{"compound": "C₇H₅Br₂NO₂", "space_group": "P1̄, No. 2", "method": "HSE06+D3", "longest distance from N to its first shell of neighbours [Å]": 1.366}